DFT (LDA) predicts that a bilayer of H-WSTe (S-W-Te from the bottom) on H-WSTe (Te-W-S from the bottom) sliding from AbA BcB to AbA CaC stacking (sites lettered from the bottom, anions in capitals) (remark: not checked against measurements) has a γDW (shear, Frenkel-Kontorova) of 1.105 eV/nm, a tensile-type domain boundary energy (Frenkel-Kontorova) of 1.711 eV/nm and a width of a tensile domain wall in the Frenkel–Kontorova model of 5.76 nm.
HSE06 on r²SCAN geometries predicts that Be-substituted BP (F-43m, B-site dopant fraction 3.12%, dopant concentration 1.3×10²¹ cm⁻³) (neutral dopants in a periodic supercell, undoped r2SCAN lattice parameters, without SOC) (remark: not checked against measurements) has a Fermi level position below the valence band maximum of the undoped host at the same hole concentration with a jellium background of 0.365 eV.
r²SCAN + transition-state theory predicts that H_i defect in amorphous Ga-Zn oxide, cation ratio Ga:Zn = 1:5 (150-atom supercell, sample 2) (remark: a learned potential made the glass; not checked against measurements) has a kinetic isotope effect for diffusion, DH/DD, at 100 °C of 2.9 and a kinetic isotope effect for diffusion, DH/DD, at 200 °C of 2.2.
DFT-r2SCAN predicts that the V_N–P complex in molybdenum nitride (MoN) (#62) (P adjacent to 6 Mo and 6 N) has a P vibrational energy ħω (lowest of three modes, frozen host lattice) of 54 meV, a second-lowest of the three local vibrational mode energies of P (host atoms fixed) of 59 meV and a highest P vibrational frequency ħω in the rigid-lattice approximation of 63 meV.
PBEsol ΔSCF on r²SCAN+rVV10 geometries predicts that a Cl atom (bonded to Nb; Cl-Nb 2.33 Å) of intact adsorbed NbCl5 on surface-hydroxylated m-HfO2(-111) (2.3 OH_t and 2.3 OH_br per nm²) (surface concentration Γ = 0.76 nm⁻²) (remark: its lab check passed, but had no case like this; a bond of the surface opens) has a Cl 2p3/2 binding energy (referenced to the vacuum level of the adsorbate-free surface, calibrated to one measured line) of 203.56 eV.
r²SCAN on HSE06 geometries gives a missing O atom (v(O)) in indium gallium zinc oxide (InGaZnO4) (#10) (Ga and Zn ordered in rows, charge +1, spin 1/2, on the O site with 3 In and 1 Zn at a mean 2.12 Å, about Cs symmetry, nucleus: In with 6 O at 2.15 to 2.21 Å, 5.81 Å from the atom with the most spin) (remark: this charge is never the stable one; the isotropic part lacks core polarization) a ¹¹⁵In isotropic hyperfine constant of 52.6 MHz and an anisotropic ¹¹⁵In hyperfine interaction constant b (A∥ = a + 2b) of 0.38 MHz.
TASK on r²SCAN geometries gives AlP (F-43m) with Zn on 6.25% of the Al sites (1.5×10²¹ cm⁻³) (periodic array of neutral dopants, at the undoped r2SCAN lattice, no spin-orbit coupling) (remark: not checked against measurements) a dopant-induced VB edge shift (host-core reference) of 0.209 eV, a Bloch character retained by the valence band edge of 88 %, a fraction of the valence band edge state on zinc of 5.5 %, a conduction-band shift ΔEc relative to the undoped crystal, aligned at the host cores of 0.143 eV, an unfolded weight at the conduction band edge Ec of 98 % and a CBM weight on Zn of 2.7 %.
r²SCAN+rVV10//rev-vdW-DF2 gives dissociation of adsorbed AlCl3 into AlCl2* and Cl* on Al-terminated Al3Ta(110) bearing 8.6 CH3 per nm² (1.4 nm² surface supercell) (remark: the same calculation in rev-vdW-DF2 missed its lab check on clean surfaces' barriers; the layer has a lower arrangement that the search missed; any barrier to entering the layer is left out; no saddle was found on the path) an Ea,app along the proposed path (gas-phase reactant as reference) of 0.62 eV.